DFT results

According to MS0, a neutral indium vacancy defect (Vac_{In}) (site 2 of 4) in CaLa2In9 intermetallic (P4/mmm) (24 atoms/cell) has a mean density of states in a window of roughly ±0.4 eV centred on E_F of 0.538 states/eV per atom.
According to DFT-PBEsol, the (001) facet of molybdenum arsenide Mo2As3 (P2_1/m) (8.6 Å slab) has a surface energy of 1.6 J m-2.
According to DFT-PBEsol, the (110) facet of Zr2Al3 intermetallic (P4/m) (9.4 Å slab) has a vacuum work function of 3.7 eV.
At the DFT (r2SCAN) level, the barium gallium oxide Ba4GaO (Pmn2_1) shows a volume of 41 Å3/atom.
At the WC level, Tl substituting for Sn in a sheet of SnPS3 (25% Tl) (remark: doubtful) shows a vacuum work function of 5.5 eV.
At the hybrid DFT (HSE06) level, tin at the gallium position (Sn_{Ga}) in MgGa intermetallic (P-1) (on 1 of 16 sublattice sites) shows a mean density of states in a window of roughly ±0.4 eV centred on E_F of 0.253 states/eV per atom.
According to DFT (r2SCAN), a neutral cesium vacancy defect (Vac_{Cs}) (site 4 of 4) in cesium iron oxide Cs4FeO3 (P-1) (32 atoms/cell) has an average outward displacement of the defect's nearest neighbors of 0.317 Å and a largest atomic shift in the host crystal of 0.401 Å.
According to WC, a neutral yttrium interstitial (Y_{i}) in barium yttrium oxide BaY2O4 (Fd-3m) (28 atoms/cell) has a calculated HOMO-LUMO gap of 0.000 eV.
At the hybrid DFT (HSE06) level, boron at the germanium position (B_{Ge}) in cubic Ge2In2O7 (on 1 of 8 sublattice sites) shows a calculated largest spacing between adjacent energy levels near the Fermi level of 1.275 eV, a calculated HOMO-LUMO gap of 0.894 eV, a total spin moment per cell of 1 Bohr magnetons and a largest local spin magnetic moment μ_spin of 0.526 Bohr magnetons. In the lab, undoped Ge2In2O7 (C2/m) shows a band gap of 4.43 eV.
According to hybrid DFT (HSE06), Fe2O7P2 (C2/m) has a largest local spin magnetic moment μ_spin of 3.731 Bohr magnetons.
At the PET-OMAD-S (machine-learned potential) level, the tungsten titanium oxide WTiO4 (I4_1md) (remark: without LO-TO splitting) shows a highest phonon wavenumber at q = 0 (without LO–TO splitting) of 742 cm⁻¹.
According to HISS, the (100) facet of niobium molybdenum nitride NbMoN (P4/nmm) (10.8 Å slab) has a calculated E_gap of 0.0 eV.